First-principles data

YNi₃Pt₂ [P6/mmm] | DFT-r2SCAN | formation energy -0.55 eV per atom
Ba₅In₂Ge [I4/mcm] | DFT-r2SCAN | states at the Fermi level 0.49 per eV per atom